Computed values

## cubic Mg4HfSiO8 in F-43m
MACE-MPA-0+D3(BJ) (machine-learned potential) results
G_Hill: 72.16 GPa
E_VRH: 187.8 GPa
elastic stiffness constant C11: 241.0 GPa
elastic stiffness constant C12: 115.4 GPa
elastic stiffness constant C44: 79.17 GPa
ν (Hill average): 0.301

## W3Mo2 in C2/m, +2% biaxial strain in the (010) plane
DFT (PBE) results
unit cell dimension a: 13.37 angstrom
b: 4.413 angstrom
length of lattice vector c: 2.807 angstrom
mass density: 15.06 g/cc
average nearest-neighbor distance ⟨dNN⟩: 2.737 angstrom
minimum first-shell distance around Mo: 2.737 angstrom

## hexagonal ordered W0.5Mo0.5C in P63/mmc
DFT (PBE) results
average DOS within approximately ±0.2 eV of the Fermi level: 0.283 states/eV per atom

## tetragonal PtNi3Ge2Si2 in P4mm, (001)-plane biaxial strain: -3%
DFT (PBE) results
unit cell dimension a: 3.210 angstrom
length of lattice vector c: 10.04 angstrom
mass density: 9.190 g/cc
average nearest-neighbor distance ⟨dNN⟩: 2.384 angstrom
d_max from Pt to its first coordination shell: 2.842 angstrom
strain along the (001) plane normal: 2.576 %

## LiSbSe2, two-dimensional structure, under an in-plane biaxial strain of -1%
HSE06+D3(BJ) results
remark: doubtful: the step to a band edge, which was taken from another method's bands, may not hold here
WF: 4.5 eV

## Ca2TeSe in P4mm, P4mm order with 33% unlike pairs
DFT (PBEsol) results
mass density: 4.192 g/cc
average nearest-neighbor distance ⟨dNN⟩: 2.979 angstrom
unit cell dimension a: 4.320 angstrom
length of lattice vector c: 24.34 angstrom

## NaLaTi2O6 in P4/mmm, on the lattice of NaLaZr2O6
DFT (r2SCAN) results
remark: doubtful
hole conductivity effective mass (directional harmonic mean): 1.602 m₀

## L11 PtCu in R-3m, -0.5% biaxial strain in the (0001) plane
DFT (PBEsol) results
cell volume per atom: 13 Å^3/atom